Pb3SnRu2O9 (P4/mmm), +1.5% biaxial strain in the (110) plane, other dimensions held
functional: PBEsol
magnetic moment per atom: 0.25 μB/atom

IrWO5 (Amm2), +2% uniaxial strain along [010]
functional: r2SCAN
unit-cell parameter a: 3.757 Å
lattice constant b: 3.999 Å
cell length c: 12.28 Å
density: 8.212 g/cm^3
average nearest-neighbor distance ⟨dNN⟩: 1.893 Å
shortest O–neighbor distance in the first coordination shell: 1.780 Å